Computed values

| crystal | system | functional | remark | mean F-Ga ICOHP (added F bonded to 1 Ga) [eV] | mean F-Ga bond order ICOBI (added F bonded to 1 Ga) |
|---|---|---|---|---|---|
| a rearranged form of bare β-Ga2O3(010), after adsorbing 2.9 HF per nm² | 1.37 nm² cell | r2SCAN+rVV10 | a rebuilt layer, which a real surface needn't reach; from a provisional projection | -6.53 | 0.59 |